Relaxed structures from a DFT study of these cases:
- an N dangling bond (backed by two Si and one Ga) with O in place of the N near the interface of Si3N4 on the polar faces of Al0.25Ga0.75N
- an N dangling bond (backed by two Si and one Ga) near the interface of Si3N4 on the polar faces of Al0.25Ga0.75N

They can include metastable forms and reference structures, such as a clean host or a free molecule. Learned potentials proposed many of the starting structures, and made any amorphous part.

A periodic cell (Al20Ga55H20N145OSi50), relaxed in r2SCAN:
291
Lattice="11.4786 0 0 -0.4415 11.4701 0 -0.3003 -0.2072 23.7841" pbc="T T T"
H 7.255 10.346 0.02
N 10.197 1.202 0.477
N 0.045 6.632 0.535
N 9.175 4.407 0.677
N 6.989 1.986 0.784
N 3.832 2.718 0.83
N 0.75 3.523 0.836
N 6.09 5.03 0.758
N 2.125 8.906 0.836
N 10.562 9.687 0.815
N 4.304 11.085 0.78
N 1.636 0.424 0.948
N 3.101 5.811 0.942
N 8.304 7.376 0.912
N 5.243 8.049 0.902
N 7.465 10.433 1.004
Ga 8.742 2.502 1.238
Ga 10.141 7.862 1.319
Al 9.248 10.975 1.308
Ga 6.532 0.287 1.425
Ga 3.36 0.901 1.435
Al 0.403 1.684 1.354
Ga 5.686 3.197 1.391
Ga 2.579 4.102 1.448
Ga 10.952 4.876 1.392
Ga 7.835 5.577 1.434
Al 4.765 6.276 1.438
Ga 1.791 7.056 1.365
Al 0.839 10.195 1.408
Ga 6.987 8.64 1.532
Ga 3.901 9.337 1.492
N 8.789 2.528 3.248
N 9.226 10.95 3.227
N 0.356 1.767 3.272
N 10.964 4.858 3.305
N 10.103 7.855 3.282
N 0.86 10.09 3.321
N 6.524 0.221 3.373
N 3.489 0.969 3.385
N 5.66 3.336 3.353
N 2.575 4.069 3.399
N 7.825 5.56 3.359
N 4.824 6.344 3.363
N 1.735 7.126 3.364
N 6.948 8.627 3.441
N 3.896 9.335 3.418
Ga 1.683 0.459 3.915
Ga 10.093 1.256 3.937
Ga 6.997 2.03 3.925
Ga 9.201 4.3 3.945
Al 3.041 5.844 3.913
Ga 10.545 9.661 3.921
Ga 3.902 2.77 3.985
Ga 0.803 3.533 3.959
Al 6.087 5.073 3.966
Ga -0.034 6.622 3.983
Ga 8.333 7.357 3.964
Al 5.217 8.093 4.004
Al 2.136 8.869 3.989
Ga 7.455 10.448 3.962
Ga 4.342 11.159 4.032
N 2.996 5.867 5.841
N 1.692 0.482 5.896
N 10.091 1.25 5.891
N 6.986 1.981 5.897
N 3.895 2.773 5.933
N 0.772 3.566 5.915
N 9.251 4.318 5.896
N 6.106 5.067 5.852
N -0.033 6.578 5.936
N 8.337 7.383 5.9
N 5.191 8.154 5.883
N 2.163 8.872 5.891
N 10.535 9.67 5.873
N 7.422 10.477 5.915
N 4.367 11.154 5.99
Al 6.552 0.239 6.524
Ga 0.377 1.764 6.548
Ga 8.755 2.522 6.515
Ga 5.674 3.285 6.528
Ga 2.565 4.078 6.514
Al 10.979 4.824 6.519
Ga 7.876 5.582 6.488
Ga 4.771 6.346 6.508
Al 1.718 7.116 6.487
Ga 10.112 7.893 6.527
Ga 6.978 8.663 6.496
Al 3.891 9.385 6.514
Ga 0.829 10.16 6.539
Ga 9.212 10.936 6.535
Ga 3.451 0.99 6.56
N 6.543 0.249 8.431
N 10.988 4.815 8.415
N 7.833 5.587 8.419
N 1.721 7.127 8.377
N 6.946 8.653 8.438
N 3.919 9.357 8.406
N 0.406 1.732 8.52
N 8.743 2.528 8.461
N 5.636 3.323 8.488
N 2.605 4.041 8.476
N 4.821 6.356 8.462
N 10.106 7.935 8.469
N 0.844 10.21 8.514
N 9.218 10.939 8.485
N 3.42 1.036 8.552
Ga 9.193 4.34 9.033
Al 6.11 5.083 9.035
Ga -0.042 6.626 9.031
Ga 8.315 7.388 9.018
Al 5.226 8.126 9.029
Ga 4.33 11.149 9.027
Al 1.686 0.475 9.128
Ga 10.075 1.262 9.107
Ga 6.969 2.03 9.12
Al 3.907 2.82 9.082
Ga 0.837 3.549 9.135
Ga 3.019 5.849 9.086
Ga 2.154 8.882 9.118
Ga 7.436 10.432 9.074
Ga 10.557 9.711 9.188
N 6.127 5.087 10.904
N 8.348 7.42 10.926
N 5.215 8.156 10.913
N 10.061 1.322 11.049
N 3.916 2.822 11.005
N 9.18 4.338 10.953
N 2.964 5.873 11.024
N -0.018 6.665 10.952
N 7.445 10.442 11.022
N 4.27 11.091 10.999
N 1.675 0.478 11.081
N 7.01 2.01 11.105
N 0.813 3.522 11.131
N 2.189 8.838 11.085
N 10.569 9.779 11.208
Ga 3.475 1.017 11.362
Ga 10.952 4.891 11.54
Ga 6.486 0.178 11.619
Al 8.772 2.605 11.59
Ga 7.849 5.659 11.588
Ga 4.781 6.339 11.551
Ga 10.101 7.923 11.616
Ga 6.992 8.637 11.576
Al 3.934 9.306 11.642
Al 0.334 1.743 11.654
Ga 5.701 3.351 11.685
Al 1.671 7.093 11.68
Ga 2.59 4.106 11.808
Ga 9.139 11.045 11.752
Ga 0.942 10.123 11.888
H 0.238 1.487 13.221
N 8.948 2.94 13.387
N 4.914 6.269 13.438
N 5.667 11.111 13.396
H 4.447 1.562 13.54
O 5.619 3.633 13.508
N 10.772 5.203 13.462
N 8.07 5.806 13.492
N 1.388 7.167 13.548
N 10.002 7.838 13.508
N 7.004 8.349 13.474
N 4.034 8.762 13.577
N 2.947 4.317 13.658
N 9.039 -0.039 13.788
N 1.568 9.847 13.818
H -0.042 4.53 13.88
Si 9.098 4.564 13.941
Si 8.402 7.432 14.016
Si 5.478 7.713 14.05
H 4.211 9.705 13.952
Si 4.602 4.748 14.134
Si -0.216 6.838 14.123
H 0.433 2.635 14.289
Si 2.385 8.348 14.323
H 9.363 10.967 14.331
Si 5.481 0.926 14.414
Si 6.998 11.013 14.45
Si 8.754 1.696 14.529
N 7.141 1.282 14.976
N 0.547 3.363 15.005
Si 2.189 3.871 15.105
Si 0.878 10.595 15.121
N 1.495 0.795 15.384
N 10.654 10.622 15.544
N 9.18 4.319 15.606
N 10.031 1.813 15.749
N 3.385 2.674 15.669
N 8.475 7.833 15.731
N 4.6 0.276 15.814
N 5.689 7.655 15.762
N 4.704 4.816 15.896
N -0.373 6.775 15.876
N 6.636 10.144 15.853
Si 10.589 3.434 16.009
N 2.808 8.044 16.012
Si -0.149 0.795 16.129
Si 3.002 1.134 16.16
H 9.036 5.111 16.217
N 1.955 5.216 16.253
Si 7.05 8.545 16.335
Si 4.563 3.308 16.766
Si 9.821 7.566 16.76
Si 4.369 7.889 16.763
N 1.286 10.015 16.761
Si 5.274 10.781 16.837
H 6.394 1.964 16.863
Si 3.463 5.35 17.034
Si 0.504 5.716 17.004
Si -0.368 10.189 17.165
N 5.692 2.296 17.528
N 11.058 4.178 17.458
Si 2.51 9.143 17.462
N 4.261 9.502 17.459
H 6.812 6.036 17.702
N 2.583 1.322 17.801
N 10.311 8.899 17.808
N -0.166 0.308 17.861
N 4.059 6.656 17.949
N 3.533 3.955 18.018
N 9.403 6.418 17.95
N 7.098 8.725 18.043
N 6.859 0.084 18.052
H 1.99 0.608 18.196
N 0.609 6.716 18.444
H 8.734 2.119 18.509
Si 7.932 5.979 18.655
Si 2.686 2.715 18.778
Si 7.381 10.326 18.756
Si 10.057 3.864 18.9
Si 5.914 1.258 18.996
N 9.627 2.185 18.991
N 8.354 4.411 19.192
Si 10.572 6.487 19.23
N 2.098 8.826 19.199
Si 10.352 0.668 19.285
N 8.981 10.646 19.381
Si 10.117 9.274 19.51
Si 6.5 8.094 19.599
Si 4.273 6.252 19.672
N 4.978 -0.082 19.814
N 1.308 3.01 19.813
Si 1.607 7.242 19.793
N 10.928 4.949 19.931
N 3.812 2.285 19.978
N 5.428 4.886 20.018
N 2.565 5.83 20.125
N 7.503 6.833 20.121
N 4.89 7.894 20.139
N 6.398 2.464 20.21
N 9.908 7.748 20.18
N 6.637 9.727 20.192
Si 7.111 4.03 20.288
N 2.141 0.299 20.372
Si 1.718 10.044 20.444
Si 1.128 4.632 20.462
N -0.028 9.872 20.471
Si 3.773 0.726 20.65
Si 4.896 3.354 20.604
Si 4.781 9.718 20.664
Si 1.13 1.584 20.903
N 10.988 0.926 21
H -0.387 10.689 20.98
Si 8.702 7.354 21.33
N 0.714 7.35 21.417
H 0.177 8.217 21.376
N 3.139 9.861 21.54
Si 7.264 10.074 21.784
N 8.37 0.266 22.021
N 7.349 4.302 22.03
N 0.778 4.815 22.18
N 9.553 6.013 22.22
N 8.214 8.728 22.186
H 7.565 0.813 22.349
N 4.072 0.933 22.33
N 4.511 3.636 22.262
N 5.531 10.133 22.274
Si 9.808 1.248 22.372
N 1.667 2.285 22.393
N 10.107 3.026 22.38
H 5.477 6.134 22.382
Si -0.156 6.229 22.498
Si 8.958 4.393 22.684
Si 5.766 4.744 22.785
Si 4.05 10.821 22.812
Si 3.423 2.406 22.892
Si 0.37 3.34 22.894
H 1.902 8.681 23.598
H 10.211 9.458 23.575
H 7.946 7.337 23.685
H 4.97 7.907 23.665

A periodic cell (Al20Ga55H20N145OSi50), relaxed in r2SCAN:
291
Lattice="11.4786 0 0 -0.4415 11.4701 0 -0.3003 -0.2072 23.7841" pbc="T T T"
H 7.27 10.32 0.018
N 10.199 1.204 0.474
N 0.045 6.634 0.54
N 9.177 4.411 0.681
N 6.992 1.983 0.783
N 3.835 2.717 0.836
N 0.753 3.524 0.839
N 6.093 5.03 0.77
N 2.128 8.9 0.837
N 10.564 9.683 0.817
N 4.307 11.082 0.776
N 1.638 0.419 0.943
N 3.104 5.807 0.945
N 8.305 7.373 0.917
N 5.245 8.044 0.908
N 7.469 10.425 1.002
Ga 8.744 2.5 1.241
Ga 10.142 7.859 1.328
Al 9.251 10.97 1.308
Ga 6.538 0.28 1.423
Ga 3.362 0.896 1.435
Al 0.407 1.681 1.352
Ga 5.691 3.191 1.398
Ga 10.954 4.875 1.399
Ga 7.838 5.574 1.446
Al 4.766 6.271 1.45
Ga 1.794 7.051 1.373
Al 0.841 10.19 1.409
Ga 2.581 4.099 1.456
Ga 6.989 8.634 1.54
Ga 3.904 9.332 1.492
N 9.228 10.938 3.228
N 0.359 1.755 3.269
N 8.791 2.515 3.251
N 10.966 4.846 3.311
N 10.104 7.842 3.289
N 0.862 10.076 3.32
N 6.528 0.207 3.37
N 3.492 0.954 3.382
N 5.663 3.321 3.357
N 2.578 4.056 3.404
N 7.826 5.547 3.369
N 4.826 6.329 3.372
N 1.737 7.112 3.37
N 6.949 8.613 3.448
N 3.898 9.32 3.418
Ga 1.685 0.445 3.917
Ga 10.098 1.241 3.938
Ga 6.999 2.013 3.931
Ga 9.204 4.286 3.95
Al 3.043 5.828 3.924
Ga 10.547 9.649 3.926
Ga 3.904 2.753 3.987
Ga 0.806 3.518 3.964
Al 6.088 5.056 3.974
Ga -0.031 6.609 3.99
Ga 8.333 7.343 3.975
Al 5.217 8.078 4.013
Al 2.138 8.855 3.994
Ga 7.457 10.434 3.967
Ga 4.345 11.143 4.032
N 1.694 0.458 5.89
N 10.097 1.225 5.891
N 6.988 1.956 5.903
N 3.896 2.748 5.931
N 0.776 3.543 5.919
N 9.254 4.298 5.9
N 6.107 5.04 5.86
N 2.999 5.841 5.85
N -0.03 6.557 5.941
N 8.336 7.359 5.912
N 5.192 8.127 5.893
N 2.165 8.849 5.896
N 10.535 9.65 5.878
N 7.422 10.454 5.92
N 4.37 11.126 5.984
Al 6.547 0.21 6.532
Ga 8.763 2.497 6.511
Ga 5.669 3.256 6.534
Ga 2.57 4.048 6.524
Al 10.984 4.8 6.522
Ga 7.875 5.556 6.496
Ga 4.774 6.317 6.518
Al 1.722 7.093 6.492
Ga 10.114 7.872 6.531
Ga 6.977 8.642 6.505
Al 3.893 9.363 6.524
Ga 0.831 10.141 6.545
Ga 9.211 10.914 6.542
Ga 3.454 0.96 6.562
Ga 0.385 1.736 6.555
N 6.536 0.212 8.438
N 10.993 4.787 8.417
N 7.827 5.55 8.432
N 1.728 7.09 8.382
N 3.922 9.324 8.414
N 3.422 0.995 8.526
N 0.416 1.698 8.524
N 8.759 2.5 8.454
N 5.631 3.279 8.497
N 2.612 4.001 8.487
N 4.828 6.31 8.477
N 10.107 7.907 8.472
N 6.944 8.623 8.45
N 0.844 10.184 8.516
N 9.21 10.911 8.494
Ga 9.201 4.31 9.03
Al 6.109 5.031 9.047
Ga -0.038 6.599 9.028
Ga 8.316 7.357 9.015
Al 5.221 8.085 9.032
Ga 10.089 1.231 9.11
Ga 6.986 1.993 9.086
Al 3.895 2.748 9.105
Ga 0.841 3.512 9.136
Ga 3.021 5.809 9.094
Ga 2.152 8.853 9.112
Ga 7.426 10.405 9.09
Ga 4.308 11.128 9.072
Al 1.713 0.446 9.161
Ga 10.558 9.69 9.19
N 6.133 4.995 10.948
N -0.017 6.638 10.949
N 8.342 7.378 10.923
N 5.209 8.073 10.919
N 3.906 2.753 11.012
N 9.196 4.313 10.95
N 2.966 5.834 11.042
N 4.261 11.039 11.012
N 1.672 0.442 11.072
N 10.066 1.292 11.053
N 7.046 1.981 11.069
N 0.82 3.489 11.137
N 2.176 8.8 11.079
N 7.422 10.411 11.056
N 10.553 9.751 11.208
Ga 10.968 4.863 11.534
Ga 6.456 0.169 11.597
Al 8.796 2.581 11.587
Ga 5.679 3.221 11.574
Ga 7.867 5.619 11.592
Ga 4.781 6.261 11.565
Ga 10.098 7.897 11.602
Ga 6.981 8.591 11.565
Al 3.925 9.255 11.607
Ga 3.452 0.948 11.726
Al 0.352 1.696 11.654
Al 1.668 7.065 11.678
Ga 2.604 4.05 11.793
Ga 9.127 11.026 11.761
Ga 0.94 10.114 11.866
H 0.24 1.49 13.231
H 3.547 1.062 13.286
N 6.093 0.113 13.431
N 8.983 2.949 13.382
N 6.975 8.271 13.448
N 10.791 5.207 13.456
N 8.083 5.78 13.499
N 5.038 6.058 13.459
N 1.396 7.146 13.549
N 9.997 7.827 13.496
N 4.061 8.663 13.553
N 2.961 4.278 13.662
N 9.012 0.018 13.812
O 5.445 3.058 13.768
N 1.575 9.826 13.816
H -0.018 4.54 13.874
Si 9.14 4.566 13.94
Si 8.4 7.42 14.006
Si 5.498 7.583 14.044
H 4.273 9.589 13.961
Si -0.214 6.843 14.116
Si 4.574 4.605 14.224
H 0.451 2.656 14.297
Si 2.381 8.338 14.318
H 9.305 10.987 14.365
Si 5.659 1.444 14.481
Si 6.947 11.231 14.493
Si 8.854 1.75 14.574
N 0.557 3.398 15.002
Si 2.176 3.908 15.123
Si 0.9 10.608 15.107
N 7.281 1.433 15.181
N 1.535 0.81 15.38
N 10.673 10.658 15.531
N 9.208 4.323 15.607
N 3.37 2.755 15.723
N 8.467 7.871 15.712
N 4.68 0.511 15.775
N 10.108 1.846 15.779
N 5.692 7.66 15.754
N 6.58 10.195 15.775
N 4.735 4.824 15.948
N -0.379 6.8 15.87
Si 10.626 3.468 16.031
N 2.809 8.049 16.008
Si -0.09 0.815 16.139
Si 3.032 1.19 16.143
H 9.033 5.111 16.216
N 1.96 5.265 16.246
Si 7.036 8.606 16.286
Si 9.806 7.591 16.749
Si 4.375 7.94 16.746
N 1.284 10.024 16.749
Si 5.269 10.886 16.774
Si 4.545 3.348 16.86
H 6.448 2.101 16.954
Si 3.456 5.4 17.049
Si 0.508 5.763 17.006
Si -0.366 10.204 17.15
N 4.244 9.592 17.375
N 11.084 4.219 17.472
Si 2.51 9.172 17.451
N 5.71 2.385 17.605
H 6.815 6.048 17.692
N 2.601 1.361 17.793
N 10.3 8.922 17.794
N -0.139 0.319 17.864
N 9.401 6.439 17.942
N 4.067 6.707 17.948
N 6.859 0.131 18.034
N 7.083 8.78 18.001
N 3.496 4.018 18.064
H 2.047 0.622 18.199
N 0.611 6.756 18.444
H 8.764 2.143 18.484
Si 7.931 5.996 18.649
Si 7.376 10.368 18.736
Si 2.672 2.742 18.797
Si 10.069 3.893 18.91
Si 5.927 1.283 19.02
N 9.65 2.212 18.98
N 8.359 4.433 19.2
Si 10.571 6.519 19.225
N 2.113 8.856 19.191
Si 10.367 0.69 19.277
N 8.982 10.677 19.363
Si 10.114 9.302 19.497
Si 6.504 8.133 19.567
Si 4.279 6.283 19.674
N 4.983 -0.055 19.815
N 1.297 3.034 19.826
Si 1.61 7.275 19.797
N 10.933 4.986 19.936
N 3.81 2.314 19.988
N 5.43 4.91 20.023
N 2.569 5.868 20.132
N 7.502 6.871 20.099
N 4.897 7.931 20.122
N 6.404 2.482 20.245
N 9.905 7.777 20.173
N 6.644 9.76 20.174
Si 7.115 4.051 20.299
N 2.145 0.325 20.367
Si 1.722 10.07 20.436
Si 1.128 4.661 20.471
N -0.023 9.894 20.453
Si 4.898 3.378 20.618
Si 3.777 0.751 20.653
Si 4.785 9.742 20.659
Si 1.129 1.602 20.911
N 10.99 0.941 20.999
H -0.384 10.707 20.97
Si 8.698 7.38 21.323
N 0.71 7.376 21.42
H 0.168 8.239 21.378
N 3.142 9.882 21.532
Si 7.265 10.099 21.773
N 8.37 0.289 22.014
N 7.351 4.331 22.038
N 0.778 4.835 22.186
N 9.55 6.036 22.218
N 8.211 8.752 22.178
H 7.565 0.834 22.347
N 4.075 0.947 22.333
N 4.51 3.655 22.274
N 5.535 10.152 22.263
Si 9.809 1.262 22.373
N 1.67 2.301 22.398
N 10.11 3.042 22.379
H 5.474 6.149 22.399
Si -0.159 6.248 22.502
Si 8.961 4.412 22.691
Si 5.767 4.758 22.8
Si 4.053 10.832 22.811
Si 3.425 2.418 22.899
Si 0.373 3.355 22.899
H 1.903 8.672 23.599
H 10.211 9.452 23.576
H 7.948 7.322 23.69
H 4.974 7.894 23.671

A periodic cell (Al20Ga55H20N145OSi50, charge +1, net moment 1 μB), relaxed in r2SCAN:
291
Lattice="11.4786 0 0 -0.4415 11.4701 0 -0.3003 -0.2072 23.7841" pbc="T T T"
H 7.251 10.341 0.023
N 10.197 1.202 0.476
N 0.045 6.632 0.536
N 9.174 4.408 0.679
N 6.987 1.986 0.785
N 3.832 2.719 0.832
N 0.751 3.522 0.837
N 6.088 5.029 0.76
N 2.125 8.905 0.839
N 10.562 9.686 0.817
N 4.302 11.087 0.781
N 1.635 0.424 0.949
N 3.101 5.81 0.944
N 8.303 7.375 0.915
N 5.242 8.049 0.905
N 7.464 10.432 1.006
Ga 8.74 2.502 1.239
Ga 10.14 7.862 1.321
Al 9.247 10.973 1.308
Ga 6.532 0.286 1.428
Ga 3.358 0.901 1.439
Al 0.402 1.683 1.356
Ga 5.686 3.195 1.396
Ga 10.952 4.875 1.394
Ga 7.834 5.576 1.437
Al 4.764 6.276 1.442
Ga 1.791 7.055 1.368
Al 0.838 10.195 1.41
Ga 2.578 4.102 1.452
Ga 6.986 8.639 1.535
Ga 3.901 9.337 1.494
N 8.787 2.526 3.25
N 9.225 10.948 3.228
N 0.355 1.766 3.274
N 10.963 4.856 3.308
N 10.103 7.852 3.284
N 0.859 10.088 3.324
N 6.523 0.219 3.376
N 3.488 0.968 3.389
N 5.658 3.334 3.357
N 2.575 4.067 3.404
N 7.823 5.557 3.363
N 4.823 6.341 3.367
N 1.734 7.124 3.367
N 6.947 8.625 3.445
N 3.895 9.334 3.421
Ga 1.681 0.457 3.915
Ga 10.092 1.253 3.935
Ga 6.996 2.028 3.925
Ga 9.2 4.297 3.944
Al 3.041 5.842 3.915
Ga 10.543 9.659 3.919
Ga 3.901 2.767 3.987
Ga 0.802 3.531 3.959
Al 6.086 5.071 3.968
Ga -0.034 6.62 3.983
Ga 8.332 7.354 3.964
Al 5.216 8.091 4.005
Al 2.135 8.867 3.989
Ga 7.454 10.445 3.961
Ga 4.341 11.157 4.032
N 2.995 5.862 5.846
N 1.691 0.478 5.9
N 10.09 1.246 5.892
N 6.985 1.978 5.9
N 3.894 2.769 5.94
N 0.772 3.563 5.919
N 9.25 4.315 5.899
N 6.104 5.064 5.857
N -0.033 6.574 5.939
N 8.335 7.378 5.903
N 5.19 8.149 5.886
N 2.162 8.867 5.894
N 10.533 9.666 5.874
N 7.421 10.473 5.917
N 4.365 11.15 5.995
Al 6.552 0.235 6.52
Ga 0.374 1.76 6.543
Ga 8.755 2.518 6.512
Ga 5.674 3.281 6.527
Ga 2.563 4.074 6.511
Al 10.977 4.821 6.516
Ga 7.875 5.578 6.486
Ga 4.77 6.343 6.507
Al 1.716 7.112 6.486
Ga 10.11 7.889 6.523
Ga 6.977 8.659 6.492
Al 3.89 9.38 6.511
Ga 0.826 10.155 6.533
Ga 9.211 10.932 6.531
Ga 3.45 0.985 6.558
N 6.543 0.244 8.431
N 10.985 4.811 8.418
N 7.831 5.582 8.422
N 1.721 7.119 8.383
N 6.945 8.648 8.439
N 3.917 9.35 8.408
N 0.402 1.728 8.521
N 8.742 2.523 8.462
N 5.635 3.317 8.495
N 2.604 4.036 8.484
N 4.819 6.35 8.47
N 10.105 7.929 8.469
N 0.841 10.203 8.512
N 9.218 10.935 8.485
N 3.418 1.03 8.564
Ga 9.19 4.335 9.027
Al 6.11 5.079 9.032
Ga -0.045 6.622 9.026
Ga 8.314 7.384 9.012
Al 5.225 8.121 9.025
Ga 4.334 11.14 9.017
Al 1.677 0.467 9.119
Ga 10.073 1.257 9.103
Ga 6.97 2.023 9.113
Al 3.907 2.814 9.072
Ga 0.83 3.543 9.121
Ga 3.019 5.845 9.079
Ga 2.151 8.878 9.111
Ga 7.437 10.426 9.066
Ga 10.554 9.705 9.18
N 6.126 5.082 10.91
N 8.346 7.415 10.925
N 5.213 8.148 10.915
N 10.06 1.317 11.049
N 3.916 2.811 11.018
N 9.179 4.333 10.952
N 2.967 5.862 11.04
N -0.019 6.659 10.953
N 7.445 10.437 11.018
N 4.272 11.081 10.996
N 1.665 0.468 11.079
N 7.009 2.004 11.107
N 0.815 3.518 11.134
N 2.186 8.828 11.085
N 10.566 9.772 11.205
Ga 3.468 0.994 11.323
Ga 10.945 4.888 11.534
Ga 4.789 6.338 11.542
Ga 6.488 0.169 11.612
Al 8.773 2.599 11.587
Ga 7.856 5.657 11.583
Ga 10.098 7.919 11.61
Ga 6.993 8.635 11.568
Al 3.93 9.301 11.635
Al 0.33 1.737 11.651
Ga 5.711 3.344 11.671
Ga 2.594 4.088 11.747
Al 1.665 7.089 11.674
Ga 9.14 11.038 11.743
Ga 0.933 10.112 11.878
H 0.246 1.516 13.224
N 8.94 2.938 13.386
N 4.898 6.282 13.447
N 5.674 11.096 13.392
O 5.612 3.638 13.507
N 10.758 5.198 13.459
N 8.055 5.804 13.495
N 10.002 7.83 13.505
N 7.002 8.347 13.47
H 4.49 1.593 13.56
N 1.404 7.12 13.556
N 4.026 8.762 13.578
N 2.983 4.311 13.694
N 9.046 -0.046 13.785
N 1.546 9.812 13.818
H -0.062 4.522 13.872
Si 9.086 4.56 13.942
Si 8.4 7.429 14.018
H 4.194 9.707 13.95
Si -0.224 6.827 14.123
Si 5.475 7.739 14.056
Si 4.685 4.779 14.176
H 0.439 2.649 14.29
Si 2.382 8.333 14.33
H 9.372 10.961 14.327
Si 5.505 0.911 14.407
Si 7.008 11.001 14.445
Si 8.76 1.688 14.523
N 7.15 1.274 14.973
N 0.536 3.38 15.008
Si 0.874 10.584 15.118
Si 2.146 3.9 15.176
N 1.501 0.791 15.359
N 10.654 10.624 15.545
N 3.359 2.713 15.645
N 9.167 4.321 15.609
N 10.037 1.816 15.742
N 8.474 7.835 15.731
N 4.601 0.294 15.803
N 5.688 7.659 15.763
N 4.736 4.827 15.916
N -0.374 6.778 15.875
N 6.634 10.143 15.852
Si 10.571 3.44 16.018
N 2.809 8.037 16.017
Si -0.148 0.794 16.125
Si 3.005 1.133 16.127
H 9.022 5.117 16.216
N 1.961 5.245 16.265
Si 7.052 8.548 16.342
Si 4.58 3.321 16.773
Si 9.819 7.573 16.764
Si 4.372 7.902 16.769
N 1.288 10.019 16.758
Si 5.278 10.791 16.839
H 6.405 1.97 16.863
Si 0.491 5.733 17.017
Si 3.477 5.37 17.052
Si -0.365 10.193 17.169
N 4.255 9.516 17.449
N 5.69 2.295 17.518
N 11.062 4.186 17.457
Si 2.507 9.148 17.468
H 6.819 6.04 17.701
N 2.584 1.348 17.765
N 10.312 8.904 17.808
N -0.154 0.317 17.857
N 6.855 0.092 18.05
N 3.528 3.952 17.997
N 9.407 6.423 17.953
N 4.072 6.668 17.958
N 7.096 8.731 18.046
H 1.959 0.643 18.132
N 0.609 6.726 18.447
H 8.719 2.13 18.546
Si 7.934 5.984 18.659
Si 2.69 2.714 18.779
Si 7.38 10.335 18.758
Si 10.058 3.871 18.906
Si 5.905 1.26 19.005
N 9.635 2.192 18.981
N 8.358 4.416 19.194
Si 10.572 6.494 19.24
N 2.1 8.831 19.198
Si 10.356 0.675 19.285
N 8.984 10.656 19.372
Si 10.117 9.281 19.513
Si 6.505 8.101 19.607
Si 4.281 6.262 19.689
N 4.979 -0.084 19.811
N 1.321 3.016 19.813
Si 1.609 7.248 19.8
N 3.839 2.277 19.949
N 10.936 4.954 19.931
N 5.426 4.887 20.01
N 2.57 5.834 20.119
N 7.504 6.836 20.123
N 4.893 7.902 20.146
N 6.408 2.467 20.206
N 9.906 7.756 20.183
N 6.641 9.735 20.194
Si 7.117 4.034 20.292
N 2.143 0.31 20.351
Si 1.719 10.053 20.441
Si 1.133 4.636 20.469
N -0.025 9.879 20.468
Si 3.775 0.724 20.648
Si 4.902 3.354 20.605
Si 4.783 9.723 20.67
Si 1.131 1.586 20.903
N 10.99 0.93 20.996
H -0.385 10.695 20.979
Si 8.702 7.358 21.337
N 0.715 7.351 21.415
H 0.18 8.22 21.377
N 3.137 9.872 21.536
Si 7.264 10.081 21.789
N 8.37 0.272 22.019
N 7.349 4.306 22.032
N 0.781 4.817 22.182
N 9.554 6.015 22.218
N 8.212 8.733 22.187
N 4.071 0.938 22.325
N 4.508 3.636 22.257
N 5.529 10.139 22.274
H 7.566 0.819 22.351
Si 9.808 1.251 22.378
N 1.668 2.287 22.391
N 10.109 3.029 22.378
H 5.472 6.133 22.381
Si -0.155 6.23 22.503
Si 8.959 4.395 22.688
Si 5.764 4.744 22.79
Si 4.049 10.826 22.816
Si 3.422 2.408 22.896
Si 0.371 3.341 22.897
H 1.902 8.681 23.601
H 10.212 9.457 23.576
H 7.943 7.333 23.688
H 4.969 7.905 23.668
